DFT results

According to r2SCAN+rVV10, a surface Al atom (bonded to 3 N, and to N of the adsorbate; 0.1 Å above the adsorbate-free surface's top heavy atom) beside intact adsorbed SiH3(NMe2) on clean AlN(10-10) surface (adsorbed at a surface density of 1.08 × 10¹⁴ per cm²) (remark: at best metastable, as a reacted form is lower) has a shortest bond length Al-N of 1.82 Å, a longest bond length Al-N of 1.93 Å and a bond length Al-N (to the adsorbate) of 2.13 Å.